HSE06 hybrid DFT predicts that Zn<sub>2</sub>ScNO<sub>2</sub> (No. 36) has a computed band gap of 3.4 eV.